Simulation summary

DFT (r2SCAN) run on InGaZnO4 (amorphous, quench rate = 3 K/ps), O atom (bonded to 4 In; 3.82 Å from the defect) at an O vacancy holding two H (charge +2; as one H on metal and a hydroxyl; the missing O was bonded to 2 In and 2 Zn; nearest metals In at 2.1 Å, In at 2.1 Å, Zn at 2.2 Å, Zn at 2.5 Å and Ga at 3.4 Å) (remark: not checked against measurements; a learned potential made the glass; without the cell's charged background, about 0.2 eV higher per unit of positive charge; with the core hole its sign may differ) finished: initial-state O 1s binding energy relative to the average for oxygen in the defect-free film = 0.26 eV, O 1s binding energy shift in the initial-state approximation, relative to the same atom without the defect = -0.14 eV
rev-vdW-DF2 run on SiH3CH3 adsorbed on the Si-terminated NbSi2(10-12) surface pre-covered by 16.3 F nm⁻², 1.53 nm² cell (remark: the surface itself rearranges; it may split as it lands; the layer has a lower arrangement that the search missed; may include a further rebuilding of the surface) finished: C–H bond length in the adsorbate = 1.10 Å, C–Si bond length in the adsorbate = 1.87 Å, longest Si-H bond length in the adsorbate = 1.50 Å
G₀W₀@r²SCAN + r²SCAN+rVV10 relaxation energies run on Al2SbAs (P-4m2, tetragonal), Ta_Al defect, an ordered alloy (remark: spin-orbit coupling matters here, and is left out; less sure for a partly filled d or f shell; a charge may not be stable; not converged with the cell's size; not checked against measurements) finished: E(2+/+) - E_VBM = 0.34 eV
LAK on r²SCAN geometries run on amorphous InZnO_x (In/Zn = 2/1), Zn atom (bonded to 5 O; 2.53 Å from the defect) at interstitial H (charge -1; as a hydroxyl; nearest metals In at 2.2 Å, In at 2.5 Å, Zn at 2.5 Å, In at 2.9 Å and Zn at 3.2 Å) (remark: such values missed their lab check; a learned potential made the glass; it may ionize in a larger cell; metals trap two of the electrons, and in HSE06 such forms are almost never as stable as charge +1) finished: zinc-67 quadrupolar coupling C_Q = -17.3 MHz
DFT (r2SCAN) run on amorphous InGaO_x (In/Ga = 1/5), Ga atom (neighbours O at 1.85, 1.86, 1.90 and 2.21 Å; H at 1.67 Å; nearest metal Ga at 2.94 Å; 1.67 Å from the defect) at an O vacancy holding two H (charge 0; as two H on metals; the missing O was bonded to 3 Ga; nearest metals Ga at 1.9 Å, Ga at 1.9 Å, Ga at 2.1 Å, Ga at 3.1 Å and Ga at 3.6 Å) (remark: not checked against measurements; a learned potential made the glass; with the core hole its sign may differ) finished: initial-state Ga 1s binding energy relative to the average for gallium in the defect-free film = 0.04 eV, Ga 1s binding energy shift in the initial-state approximation, relative to the same atom without the defect = 0.12 eV
PBEsol on r²SCAN+rVV10 geometries run on a free-standing (001) film of 6 cation layers cut from antipolar orthorhombic (Pbca) Hf0.5Zr0.5O2, indexed on a 10.0 × 5.2 × 5.1 Å cell, Hf and Zr in alternate planes, bare, doped with 1 Ge for Hf per 53 Å² cell, dopants in the second cation layer (remark: the same calculation in r2SCAN+rVV10 missed its lab check) finished: Ge segregation energy relative to the film centre, negative when favourable = -0.637 eV per Ge
HISS run on interstitial O near the interface of monoclinic HfO2(001) on amorphous SiO2, 2.3 Å into the monoclinic HfO2 from interface 2, bonded to 3 Hf at charge 0, bonded to 3 Hf at charge -2 (remark: one site in one model; shallow levels aren't counted; the defect moves or rebonds away from this site; its depth differs with its charge) finished: equilibrium defect charge state for E_F at the monoclinic HfO2 VBM = 0.00 e, stable charge with the Fermi level at the CBM of monoclinic HfO2 = -2 e
r²SCAN on HSE06 geometries run on baddeleyite (ZrO2), Al_Zr-La_Zr pair, charge -1, spin 1/2, about C1 symmetry, nucleus: Zr with 7 O at 2.02 to 2.34 Å, 3.62 Å from the atom with the most spin (remark: this charge is never the stable one) finished: ⁹¹Zr quadrupole coupling constant C_Q = -28.4 MHz, spin density integrated over the atom's Voronoi cell = -0.002 electrons
DFT (r2SCAN) run on amorphous InZnO_x (In/Zn = 5/1), In atom (bonded to 5 O; to 6 O without the defect; 2.49 Å from the defect) at an O vacancy (charge 0; the missing O was bonded to 3 In and 1 Zn; nearest metals In at 2.0 Å, In at 2.2 Å, In at 2.5 Å, Zn at 3.3 Å and In at 3.5 Å) (remark: not checked against measurements; a learned potential made the glass; it may ionize in a larger cell; with the core hole its sign may differ) finished: initial-state In 1s binding energy relative to the average for indium in the defect-free film = 0.37 eV, In 1s binding energy shift in the initial-state approximation, relative to the same atom without the defect = 0.22 eV
r²SCAN+rVV10 run on B3-type AlN with cation-site occupancies of 12.5% Be and 12.5% Ti, stress-free, one quasi-random Al36Be6Ti6N48 cell (remark: not checked against measurements) finished: energy difference from the wurtzite phase, E − E_wurtzite = 30.8 meV per formula unit
DFT (r2SCAN) run on amorphous InGaO_x (In/Ga = 1/2), O atom (bonded to 2 In and 1 Ga; 2.81 Å from the defect) at interstitial H (charge -1; as a hydroxyl; nearest metals Ga at 2.4 Å, Ga at 2.5 Å, Ga at 2.6 Å, Ga at 2.6 Å and In at 2.8 Å) (remark: not checked against measurements; a learned potential made the glass; metals trap two of the electrons, and in HSE06 such forms are almost never as stable as charge +1; includes a lasting rearrangement of the glass; without the cell's charged background, about 0.2 eV higher per unit of positive charge; with the core hole its sign may differ) finished: initial-state O 1s binding energy relative to the average for oxygen in the defect-free film = -0.31 eV, O 1s binding energy shift in the initial-state approximation, relative to the same atom without the defect = -0.55 eV
DFT (r2SCAN) run on amorphous multicomponent oxide with In, Ga and Zn cations in a mole ratio of 3:2:1, In atom (bonded to 6 O; 3.97 Å from the defect) at an O vacancy holding one H (charge -1; as H on metal; the missing O was bonded to 1 In, 1 Ga and 1 Zn; nearest metals In at 1.9 Å, Ga at 2.0 Å, Zn at 2.4 Å, In at 2.5 Å and Ga at 3.0 Å) (remark: not checked against measurements; a learned potential made the glass; it may ionize in a larger cell; metals trap two of the electrons, and in HSE06 such forms are almost never as stable as charge +1; includes a lasting rearrangement of the glass; without the cell's charged background, about 0.2 eV higher per unit of positive charge; with the core hole its sign may differ) finished: initial-state In 1s binding energy relative to the average for indium in the defect-free film = -0.14 eV, In 1s binding energy shift in the initial-state approximation, relative to the same atom without the defect = 0.03 eV
r²SCAN ΔSCF on r²SCAN+rVV10 geometries run on hydroxylated monoclinic HfO2(-111), with 2.3 terminal OH, 2.3 bridging OH and 2.3 H2O per nm², Al atom (in C4H10AlO; bonded to O and C, and to 2 O of the surface) of the adsorbed product of the step O-H* + AlMe2(OiPr) → O-AlMe(OiPr)* + CH4, coverage 0.76 per nm² (remark: its lab check passed, but had no case like this; its calibration, in a metal, may not carry over; the product may have lower forms) finished: E_B(Al 2p3/2) (adsorbate-free surface E_vac = 0, calibrated to one experimental line) = 78.83 eV
HSE06 + one-dimensional multiphonon theory run on wurtzite AlN (P63mc), Ga on Al's site next to a vacancy of N, net spin 1 μB at charge 0 and 0 μB at charge -1, in a metastable form at charge 0 (remark: such values missed their lab check badly, and real capture can be far faster) finished: σ_n(T = 300 K) for direct multiphonon capture of an electron at a defect of charge 0 = 5.6e-18 cm², σ_n(T = 150 K) for direct multiphonon capture of an electron at a defect of charge 0 = 6.7e-18 cm², σ_n(T = 450 K) for direct multiphonon capture of an electron at a defect of charge 0 = 5.4e-18 cm², nonradiative electron capture coefficient at 300 K, direct multiphonon emission, for a center initially in charge state 0 = 1.2e-10 cm³/s, E_σ for electron capture near 300 K, initial charge state q = 0 = 0.00 eV
PBEsol on HSE06 geometries run on alpha-Al2O3, Co_i defect, charge +1, spin 1, about S6 symmetry, nucleus: Al with 6 O at 1.84 to 2.01 Å and 1 Co at 2.18 Å, 2.18 Å from the atom with the most spin, mean of 2 alike (remark: the isotropic part lacks core polarization) finished: isotropic component of the aluminum-27 hyperfine interaction = -17.9 MHz, b(²⁷Al) = (A_∥ − A_iso)/2 = 0.95 MHz
harmonic transition-state theory on rev-vdW-DF2 run on reaction Mo(PhMe)2* → Mo(cyclo[C(CH2)CHCHCHCHCH])(PhMe)* + H* on Mo(110) (remark: this method missed its lab check on barriers; an adsorbate's ring lies on the surface, and has nearly left its metal) finished: log10 of the reverse rate constant in s⁻¹ at 300 °C, per site at unit coverages = -21.1
DFT (r2SCAN) run on 4H-SiC, As on the Si site paired with vanadium on the Si site, on the hexagonal site of Si and the quasi-cubic site of Si, net spin 1 μB at charge +1 and 2 μB at charge 0 (remark: such values missed their lab check) finished: photoluminescence linewidth at 0 K for recombination of a conduction-band electron with the defect in charge state +1 = 0.39 eV, emission linewidth at 0 K for hole capture by the 0 charge state = 0.39 eV
r²SCAN+rVV10 run on Sc,H-codoped polar orthorhombic HfO2 (Pca2₁) with Sc on 3.12% of cation sites and H on 1.56% of anion sites, stress-free, one quasi-random Hf31ScO63H cell, uniform polarization reversal with oxygen crossing the cation planes, through Pbcm finished: anion switching displacement relative to the cations (mean) = 0.694 Å, effective charge of an anion over its travel = -2.01 e
harmonic transition-state theory on rev-vdW-DF2 run on reaction Ir(MeCp)(cod)* → Ir(cyclo[CCH2CH2CHCHCH2CH2CH])(MeCp)* + H* on Ir(111) precovered with 5.0 O per nm², 1.61 nm² cell, cod: 1,5-cyclooctadiene (remark: this method missed its lab check on clean surfaces' barriers; any barrier to entering the layer is left out) finished: log10 of the unblocked reaction probability per gas-surface encounter at 300 °C (no blocking by the layer) = 0.0
transition-state theory on HSE06-D3(BJ)//r²SCAN+rVV10 run on SiO2(101) surface (α-cristobalite) bearing 4.9 OH/nm² as single silanols, reaction O-Y(C5H5)2* + O3 → O-Y(C5H5)(C5H5O3)* (oxidant's insertion; following O-H* + YCp3 → O-Y(C5H5)2* + CpH; the grafted Y is bonded to one O and one OH of the surface), 1.63 nm² cell (remark: not checked against measurements; its electronic state is in doubt; one determinant describes ozone poorly) finished: base-10 logarithm of the rate constant (s⁻¹) at 100 °C, with the adsorbed state as the initial state = 9.1, base-10 logarithm of the rate constant (s⁻¹) at 200 °C, with the adsorbed state as the initial state = 9.6, base-10 logarithm of the rate constant (s⁻¹) at 300 °C, with the adsorbed state as the initial state = 10.0, base-10 logarithm of the rate constant (s⁻¹) at 400 °C, with the adsorbed state as the initial state = 10.3
DFT (r2SCAN) run on beta-Ga2O3, N_O-V_Ga pair, on the Ga site with 4 O neighbours at a mean 1.84 Å and the O site with 3 Ga neighbours at a mean 1.87 Å, net spin 1 μB at charge -1 and 0 μB at charge -2, in a metastable form at charge -2 (remark: one charge is never the lowest (negative U); a lower electronic state was found; such energies were too low in their lab check) finished: vertical photoionization energy for electron emission from charge state -2 = 1.66 eV
r²SCAN+rVV10 run on initially bare tetragonal SrTiO3(001), SrO-ended, after replacing 9.9 O per nm² by S, 1.21 nm² cell (remark: the slab may be too thin; this coverage is unstable against its neighbours, or a lower structure was missed) finished: vacuum potential energy step change from the unmodified surface, relative to the deep-slab potential = 3.29 eV
LC-ωPBE-D3(BJ)/SMD//B3LYP-D4 with no outer waters run on the aqueous equilibrium [Pb(C2H7NO)(H2O)4]²⁺ + C2H7NO ⇌ [Pb(C2H7NO)2(H2O)]²⁺ + 3 H2O, ligand, in any protonation state: ethanolamine (remark: the same calculation in ωB97M-V/SMD missed its lab check; the method's mean absolute error on like measurements is 10.4 log units) finished: log10 of the complex formation constant at 25 °C = 7.1
hybrid DFT (HSE06) run on α-quartz GeO2 (P3121), F on O's site next to F on O's site, in its lowest form at each charge (remark: the pair may not be bound; not checked against measurements) finished: ∂E^f/∂ε_biax, (001) plane, tensile ε > 0, q = +2, E_F = VBM = 27 meV/%, dE_f/dε for uniaxial stress ∥ [100] (ε > 0 in tension, q = +2, E_F = E_VBM, min. over orientations) = -11 meV/%, maximum strain derivative of the defect formation energy over orientations, uniaxial tension along [100], charge state +2, Fermi level at the VBM = 23 meV/%